Calculated properties

r2SCAN+rVV10 run on R-3m NaInSe2(01-12) on Fm-3m HfO2(111) finished: work of separation per unit area = 0.107 J m⁻², shortest distance across the interface = 2.32 angstrom, interface dipole = 0.314 eV
r2SCAN+rVV10 run on RuAs2(010)/CuInSe2(103) stack finished: work of separation per unit area = 0.896 J m⁻², shortest distance across the interface = 2.58 angstrom, interface dipole = -0.403 eV
r2SCAN+rVV10 run on Al(111)/Mg3P2O8(011) stack (remark: this method failed a lab check: work of separation) finished: work of separation per unit area = 0.472 J m⁻²
r2SCAN+rVV10 run on P21/m HfS3(001) on Pbam Pb3O4(100) finished: work of separation per unit area = 0.335 J m⁻², shortest distance across the interface = 3.06 angstrom, interface dipole = -0.0573 eV
r2SCAN+rVV10 run on Pm-3m K3AuO(110) on Pm-3m BaSnO3(110) finished: work of separation per unit area = 0.558 J m⁻², shortest distance across the interface = 2.62 angstrom, interface dipole = -3.02 eV
r2SCAN+rVV10 run on Sr(111)/C-terminated WC(0001) stack finished: interface separation energy = 3.34 J m⁻², min(W_sep, 2γ_metal) = 0.859 J m⁻², Young–Dupré contact angle = 0 degrees, interfacial distance = 1.78 angstrom
r2SCAN+rVV10 run on InP(111)B/Ag2BaS2(0001) stack finished: work of separation per unit area = 1.36 J m⁻², shortest distance across the interface = 2.43 angstrom, interface dipole = 0.568 eV
r2SCAN+rVV10 run on Ag(100)/Ga2Te5(121) stack (remark: this method failed a lab check: work of separation) finished: work of separation per unit area = 1.15 J m⁻²
r2SCAN+rVV10 run on Ibam SiS2(010) on Cm InGa3N4(010) [wurtzite (11-20)] finished: work of separation per unit area = 0.459 J m⁻², shortest distance across the interface = 2.74 angstrom, interface dipole = -0.927 eV
r2SCAN+rVV10 run on Si3Ge(210) [diamond structure (310)]/CaMg2As2(10-11) stack finished: work of separation per unit area = 0.936 J m⁻², shortest distance across the interface = 2.46 angstrom, interface dipole = 1.54 eV
r2SCAN+rVV10 run on P63/mmc Be(10-10) on Pna21 BiInO3(100), fit 4 (remark: this method failed a lab check: work of separation) finished: work of separation per unit area = 2.15 J m⁻²
r2SCAN+rVV10 run on Ba2ZnN2(001)/GaAs(110) stack, lattice match 2 finished: work of separation per unit area = 0.545 J m⁻², shortest distance across the interface = 3.36 angstrom, interface dipole = -2.38 eV
r2SCAN+rVV10 run on HoAs(100)/ScGe(001) stack finished: work of separation per unit area = 1.17 J m⁻², shortest distance across the interface = 2.60 angstrom, interfacial contact potential = 0.277 eV
r2SCAN+rVV10 run on 2L-ZrTe3 (remark: this method failed a lab check: work of separation) finished: separation energy per unit area = 0.376 J m⁻²
r2SCAN+rVV10 run on CuScS2(11-20)/Ag2SiS3(10-1) stack finished: work of separation per unit area = 0.590 J m⁻², shortest distance across the interface = 2.23 angstrom, interface dipole = -0.568 eV
r2SCAN+rVV10 run on P63/mmc V2AlC(0001) on Fddd Ag2SO4(001) (remark: this method failed a lab check: work of separation) finished: work of separation per unit area = 2.55 J m⁻²
r2SCAN+rVV10 run on P63mc BeO(10-10) on P2/c ZnWO4(010) finished: work of separation per unit area = 0.851 J m⁻², shortest distance across the interface = 1.71 angstrom, interface dipole = 0.714 eV
r2SCAN+rVV10 run on Hf(0001)/VIr3(111) stack finished: work of separation per unit area = 5.70 J m⁻², shortest distance across the interface = 2.60 angstrom, interfacial contact potential = -0.774 eV
r2SCAN+rVV10 run on CsBr(110)/Gd3NbO7(100) stack finished: work of separation per unit area = 0.924 J m⁻², shortest distance across the interface = 2.81 angstrom, interface dipole = 1.50 eV
r2SCAN+rVV10 run on I4/mmm MoSi2(110) on I4/mmm La2O2Te(103), fit 4 (remark: this method failed a lab check: work of separation) finished: work of separation per unit area = 1.27 J m⁻²
r2SCAN+rVV10 run on KNdTe2(10-14)/NdPdBi(100) stack finished: work of separation per unit area = 1.26 J m⁻², shortest distance across the interface = 2.89 angstrom, interface dipole = -0.594 eV
r2SCAN+rVV10 run on ZrN(100)/CuAl2(110) stack finished: work of separation per unit area = 1.73 J m⁻², shortest distance across the interface = 1.98 angstrom, interfacial contact potential = -2.21 eV
r2SCAN+rVV10 run on Ag3Sn(100)/Hf2Ge(112) stack finished: work of separation per unit area = 2.68 J m⁻², shortest distance across the interface = 2.67 angstrom, interfacial contact potential = 1.25 eV
r2SCAN+rVV10 run on CsH(100)/ferroelectric orthorhombic HfO2(100) stack finished: work of separation per unit area = 0.603 J m⁻², shortest distance across the interface = 2.03 angstrom, interface dipole = -1.74 eV